Calculated properties

| compound | space group | system | functional | result |
|---|---|---|---|---|
| Ta-Mo-W compound TaMoW₆ | R3̄m | periodic 2/2 multilayer | PBE | mean density of states in a window of roughly ±0.4 eV centred on EF 0.440 states/eV per atom |
| Nb₂Ta₂CN₂ | I4̄m2 | periodic 1/1 multilayer | PBEsol | heat of formation -1.0 eV/atom |
| In₂ScGaN₄ (indium scandium gallium nitride) | P3m1 | periodic 1/1 multilayer | PBEsol | ρ 5.901 g/cm^3; ⟨dNN⟩ 2.051 Å; unit-cell edge length a 3.431 Å; length of lattice vector c 11.05 Å; average distance from Ga to its 4 nearest neighbors 2.026 Å; average distance from Sc to its 4 nearest neighbors 2.079 Å |
| CsRbBr2 | P4/mmm | 1 + 1 superlattice | PBEsol | electron band mass 0.30 m_0 |